DFT results

Crystal & Space group & Theory & Product of resistivity and electron mean free path along the least favourable axis [×10⁻¹⁶ Ω m²] \\
\hline
Zr4AlC2 & Cmcm & DFT (r2SCAN) & 29.4 \\
Ti2AgN & Pmmn & DFT (r2SCAN) & 44.0 \\